Calculated properties

When Hf2BN (Cmcm) is calculated with DFT-r2SCAN, the formation energy is -1.34 eV/atom.

When ScZrN₂ (#164) is calculated with DFT-r2SCAN, the formation energy is -2.08 eV/atom.

When HfVTe (P4/nmm) is calculated with DFT-r2SCAN, the magnetic moment is 0.00 μB/atom.

We ran r2SCANh on Mg₂Ti₃O₈ (#12) and found that its formation energy is -3.23 eV/atom.

When Na₄MgAlAs₃ (#12) (temperature: 300) is calculated with Boltzmann equation in PET-MAD, on a structure that the potential relaxed and DFT didn't, the share of the lattice thermal conductivity that is tunnelling between modes at 300 K by the Boltzmann equation in a learned potential is 26.36 %, the share of the heat-carrying phonons' scattering that is by four-phonon collisions at 300 K by the Boltzmann equation in a learned potential is 17.8 %, the free path beyond which half of the heat is carried at 300 K by the Boltzmann equation in a learned potential is 10.0 nm, the lattice thermal conductivity along a at 300 K by the Boltzmann equation in a learned potential is 1.20 W/(m K), the lattice thermal conductivity along b at 300 K by the Boltzmann equation in a learned potential is 1.15 W/(m K) and the lattice thermal conductivity along c at 300 K by the Boltzmann equation in a learned potential is 0.92 W/(m K).

We ran r2SCAN+rVV10 on ordered Mg₀.₂₅Hg₀.₅Cd₀.₂₅Se (#121) and found that its lattice thermal conductivity in its best direction at 300 K by the Boltzmann equation in r2SCAN is 0.72 W/(m K).

When Mg₂IrSn (#194) is calculated with DFT-r2SCAN, the shear modulus is 49 GPa and the Young's modulus is 127 GPa.

We ran r2SCAN+rVV10 on CdI2-type TiCl₂ and found that its theoretical least direct gap is 0.89 eV.

When Y3C4I2 (C2/m) is calculated with r2SCAN+D4, the magnetic moment is 0.00 μB/atom.

We ran r2SCAN+U on perovskite CaFeO₃ (#62) and found that its shear modulus is 85 GPa and its Young's modulus is 218 GPa.

We ran DFT-r2SCAN on a (3 0 1)-oriented surface of FeCo₄Ni₂CuB₄ (#6) and found that its surface energy is 2.72 J/m2.

We ran DFT-r2SCAN on MgCoB4 (Cmmm) and found that its bulk modulus is 210 GPa.

When TiNbVO6 (Pc) is calculated with HSE06, on the structure from r2SCAN, of the electrons alone, at long wavelengths, the refractive index is 2.383 and the birefringence is 0.172.

We ran r2SCAN+rVV10 on Cu₃VSeS₃ (#160) and found that its volume is 19.5 Å³/atom.

When HgGa₂SiSb₄ (#121) is calculated with DFT-r2SCAN, the magnetic moment is 0.00 μB/atom.

When KYMg₂Se₄ (#164) is calculated with DFT-r2SCAN, the theoretical band gap is 2.57 eV.

When ScAl2C2 (P-3m1) is calculated with a learned potential, on a structure that the potential relaxed and DFT didn't, the volume by a learned potential, on a structure that it relaxed and DFT didn't is 11.47 Å³ per atom, the formation energy by a learned potential, on a structure that it relaxed and DFT didn't is -0.460 eV per atom and the energy above rivals by a learned potential, on a structure that it relaxed and DFT didn't is 97 meV per atom.

We ran DFT-r2SCAN on Lu₃Ge₂Si₂ (#71) and found that its volume is 19.6 Å³/atom.

We ran DFT-r2SCAN on NaInBiSb₃ (#62) (temperature: 300) and found that its lattice thermal conductivity along c at 300 K by the Boltzmann equation in r2SCAN is 0.33 W/(m K).

When CsScP₂S₆ (#149) is calculated with r2SCAN+rVV10, the shear modulus is 9 GPa and the Young's modulus is 25 GPa.

When Ba₄Bi₂O (#107) is calculated with Boltzmann equation in r2SCAN+rVV10, the share of the lattice thermal conductivity that is tunnelling between modes at 300 K by the Boltzmann equation in r2SCAN is 7.26 %, the ratio of the best direction's lattice thermal conductivity to the worst's at 300 K by the Boltzmann equation in r2SCAN is 2.04, the lattice thermal conductivity in its worst direction at 300 K by the Boltzmann equation in r2SCAN is 0.79 W/(m K), the mean width of the phonons, as a share of their frequency, at 300 K by the Boltzmann equation in r2SCAN is 3.42 % and the mean lattice thermal conductivity at 300 K by the Boltzmann equation in r2SCAN is 1.33 W/(m K).

We ran r2SCAN+rVV10 with the gap of HSE06, with independent particles on Ag₂CdSnSe₃S (#8) and found that its film's extinction coefficient k at 365 nm is 0.54 and its film's refractive index n at 365 nm is 2.73.

When a (0 1 0)-oriented surface of MgTeO₄ (#65) is calculated with DFT-r2SCAN, the surface energy is 0.39 J/m2.

When ordered K₀.₆₂₅Na₀.₂₅Li₀.₁₂₅Si (#4) is calculated with DFT-r2SCAN, the magnetic moment is 0.00 μB/atom.